compound & symmetry & method & net magnetization [μB per atom] \\
\hline
Tc$_3$H & P6$_3$/mmc & DFT (PBEsol) & 0.00 \\
Ta$_4$VO$_5$(AsO$_4$)$_5$ & P4/n & r2SCAN+D4 & 0.00 \\
Cs$_4$Hf$_5$O$_{12}$ & P-3m1 & r2SCAN+rVV10 & 0.00 \\
ordered Cd$_{1.5}$Zn$_{3.5}$Cl$_8$ & Pm & r2SCAN+rVV10 & 0.00 \\
monoclinic YNbO$_4$ & - & r2SCAN meta-GGA & 0.00 \\
K$_7$AgSi$_4$O$_{12}$ & Pm & r2SCAN meta-GGA & 0.00 \\
Ti$_2$W$_3$SbAs$_9$ & C2/m & r2SCAN meta-GGA & 0.00 \\
BaSc$_2$Se$_4$ & Cmcm & DFT (PBEsol) & 0.00 \\
RhSn$_{10}$Ge$_4$SbO$_{32}$ & Fmmm & r2SCAN meta-GGA & 0.00 \\
SrPb$_2$TeSe$_2$ & P-3m1 & r2SCAN+rVV10 & 0.00 \\
BaCu2SiS4 & I-42m & r2SCAN meta-GGA & 0.00 \\
Ni$_3$MnO$_6$ & R3 & HSE06 hybrid DFT & 0.10 \\